Calculated properties

Compound	Symmetry	System	Functional	Result
silicon	No. 227	90° Shockley partial dislocation with an As interstitial, Burgers vector 1/6⟨112⟩, line along ⟨110⟩, glide plane (111), core structure: glide set, with the single-period reconstruction, one defect per 15.4 Å of line	r2SCAN	distance from As to its nearest atom (at the core, charge 0) 2.27 Å; Löwdin charge of As (at the core, charge 0) -0.10 e; Hirshfeld moment of As (at the core, charge 0) 0.01 μB; distance of its best site from the core's centre (charge 0) 0.6 Å; excess Voronoi volume of its best site in the clean core (charge 0) 1.2 %
gallium phosphide	No. 216	Ga-site As at the 90° P-core Shockley partial, Burgers vector 1/6⟨112⟩, line along ⟨110⟩, glide plane (111), core structure: glide set, with the double-period reconstruction, one defect per 15.4 Å of line	r2SCAN	distance from As to its nearest atom (at the core, charge -2) 2.29 Å; Löwdin charge of As (at the core, charge -2) 0.25 e; distance of its best site from the core's centre (charge -2) 0.8 Å; excess Voronoi volume of its best site in the clean core (charge -2) 4.0 %
silicon carbide	No. 186	As_Si at the C-core 90° Shockley partial in the basal plane, 4H polytype, Burgers vector 1/3⟨1-100⟩, line along ⟨11-20⟩, glide plane (0001), core structure: glide set, with the single-period reconstruction, one defect per 12.3 Å of line	r2SCAN	distance from As to its nearest atom (at the core, charge +1) 1.87 Å; Löwdin charge of As (at the core, charge +1) 1.13 e; distance of its best site from the core's centre (charge +1) 1.0 Å; excess Voronoi volume of its best site in the clean core (charge +1) 2.7 %